First-principles data

We ran r2SCAN on Ti at an interstitial site in cubic ZnS (remark: the spin is unsure; a lower state may be missing) and found that its μ_Ti in the PAW sphere at defect charge state q = +1 is 1.96 Bohr magnetons.